First-principles data

Within DFT-LDA, CaF2-type nickel disilicide (+3% uniaxial strain parallel to [001]) is found to have a density of states within about 0.2 eV of the Fermi energy of 0.291 states/eV per atom, a mean Fermi velocity ⟨vF⟩ of 6.601 10⁵ m/s, a strain energy per atom of 3.061 meV atom⁻¹ and a stress along the uniaxial loading direction (positive for tension) of 2.866 GPa.
Au₇Cu [C2/m] (ε_biax = +3% in the (100) plane) was studied in PBE+D3 (remark: doubtful: the k-mesh, or the interpolation on it, may be too coarse), where its density of states within about 0.2 eV of the Fermi energy equals 0.291 states/eV per atom.
A sheet of TiReS4 was studied in DFT-LDA, where its density of states within about 0.2 eV of the Fermi energy equals 0.316 states/eV per atom.
Within DFT-LDA, GeSi₄C₅ [R3m] is found to have a density of states within about 0.2 eV of the Fermi energy of 0.169 states/eV per atom.
Within MS2, Ti₃AlB [Pm3̄m] (-1.2% uniaxial strain parallel to [110]) is found to have a density of states within about 0.2 eV of the Fermi energy of 0.567 states/eV per atom.
Within WC, TlGaBi₂ [P4/mmm] is found to have a density of states within about 0.2 eV of the Fermi energy of 0.480 states/eV per atom.
Within DFT (PBEsol), PtAl₃ [R3̄m] is found to have a density of states within about 0.2 eV of the Fermi energy of 0.293 states/eV per atom and a mean Fermi velocity ⟨vF⟩ of 7.069 10⁵ m/s.
Within DFT (PBE), selenium [C2/m] (under an applied pressure of 2 GPa) (remark: doubtful) is found to have a density of states within about 0.2 eV of the Fermi energy of 0.175 states/eV per atom.
orthorhombic tungsten diphosphide (+2% uniaxial strain parallel to [010]) was studied in r2SCAN+rVV10, where its density of states within about 0.2 eV of the Fermi energy equals 0.174 states/eV per atom.
Within r2SCAN meta-GGA, SrAuMnAs2 [I-4m2] is found to have a density of states within about 0.2 eV of the Fermi energy of 0.255 states/eV per atom, a spin polarization near EF of 59.43 % and a largest single-site spin moment (m_max) of 4.086 Bohr magnetons.
Within RPBE, Sn₃Si [P3m1] is found to have a density of states within about 0.2 eV of the Fermi energy of 0.080 states/eV per atom.
Within WC, LaRu₂Ge₂ [I4/mmm] is found to have a density of states within about 0.2 eV of the Fermi energy of 0.464 states/eV per atom.
EuFe₂PAs [I4mm] (-1.6% uniaxial strain parallel to [100]) was studied in r2SCAN+rVV10 (remark: doubtful), where its density of states within about 0.2 eV of the Fermi energy equals 0.838 states/eV per atom and its spin polarization near EF equals 24.72 %.
Within PW91, AgIn [P4/mmm] (ε_biax = +1.2% in the (001) plane) is found to have a density of states within about 0.2 eV of the Fermi energy of 0.339 states/eV per atom and a mean Fermi velocity ⟨vF⟩ of 11.69 10⁵ m/s.
copper gallium oxide [R3m] was studied in r2SCAN meta-GGA, where its density of states within about 0.2 eV of the Fermi energy equals 0.336 states/eV per atom.
Ni3AgCuIn [P-6m2] (at 10 GPa) was studied in r2SCAN meta-GGA, where its density of states within about 0.2 eV of the Fermi energy equals 0.563 states/eV per atom.
Within optB86b-vdW, MoAlN [P4/nmm] (on the lattice of NbAlN) is found to have a density of states within about 0.2 eV of the Fermi energy of 0.553 states/eV per atom.
PtPd₂NiGe₄ [Pm] ((001)-plane biaxial strain: -4.5%, cell clamped out of plane) was studied in r2SCAN meta-GGA, where its density of states within about 0.2 eV of the Fermi energy equals 0.288 states/eV per atom, its strain energy per atom equals 75.03 meV atom⁻¹ and its average in-plane stress (tensile positive) equals -19.35 GPa.
Sn₂Ge₃Si₃ [R3m] was studied in SCAN, where its density of states within about 0.2 eV of the Fermi energy equals 0.032 states/eV per atom.
Within r2SCAN+rVV10, SnReSe2Te2 [Pm] (at 1.5 GPa) is found to have a density of states within about 0.2 eV of the Fermi energy of 0.426 states/eV per atom.
Within r2SCAN meta-GGA, CaNiGeH [P4/nmm] (ε_biax = +1% in the (100) plane) is found to have a density of states within about 0.2 eV of the Fermi energy of 0.332 states/eV per atom.
Ta₂TiSi₆ [C222] was studied in LAK, where its density of states within about 0.2 eV of the Fermi energy equals 0.213 states/eV per atom.
Within DFT (PBE), Mn5NiSnGe [Amm2] (-1.5% uniaxial strain along [001]) is found to have a density of states within about 0.2 eV of the Fermi energy of 0.819 states/eV per atom, a spin polarization near EF of 9.03 %, a largest single-site spin moment (m_max) of 2.006 Bohr magnetons, a strain energy per atom of 2.046 meV atom⁻¹ and a stress along the uniaxial loading direction (positive for tension) of -3.317 GPa.
Li₄CoZnIn₂ [R3m] (ε_biax = -1.6% in the (101̄0) plane) was studied in DFT (PBEsol), where its density of states within about 0.2 eV of the Fermi energy equals 0.441 states/eV per atom, its strain energy per atom equals 2.831 meV atom⁻¹ and its average in-plane stress (tensile positive) equals -1.950 GPa.